Calculated properties

formula  space group  method  remark  maximum zone-center phonon frequency (no LO-TO splitting) [cm⁻¹]
tetragonal Ca3ZrTi2O9  P4/mmm, No. 123  rigid-ion Morse (force field)  without LO-TO splitting  1118
monoclinic ordered NiP0.5As0.5  C2/m, No. 12  MACE-MPA-0 (machine-learned potential)  without LO-TO splitting  324